Simulation summary

| Compound | System | Functional | Remark | Result |
|---|---|---|---|---|
| (101)-oriented alpha-cristobalite SiO₂ with 4.9 Q3 Si-OH surface sites per nm² | band of the Si-O stretch of OH bonded to Si (mixed with the motion of the slab's own bonds; 2 modes per cell) at the reacting site before the step O-HfI3* + H → O-HfI2* + HI (earlier: HfI4 binds at O-H and loses I as HI), computational cell 1.6 nm² in area | r2SCAN+rVV10 | such values missed their lab check in r2SCAN+rVV10 | ω_harm (intensity-weighted mean) 953 cm⁻¹; harmonic wavenumber with deuterium substituted for hydrogen 935 cm⁻¹ |
| β-Si3N4(0001) with 6.0 NH2 and 6.0 NH per nm² | band of the Si-H stretch of SiH bonded to two Cl and N (one mode per cell) at the reacting site after the step N-H* + SiHCl3 → N-SiHCl2* + HCl, 1.5 nm² cell | rev-vdW-DF2 | such values missed their lab check in r2SCAN+rVV10; the product may have lower forms | ω_harm 2200 cm⁻¹ |